Simulation summary

formula; symmetry; method; remark; top zone-centre optical mode [1/cm]
ZrMo2O8; Pmn21; r2SCANh; without LO-TO splitting; 1038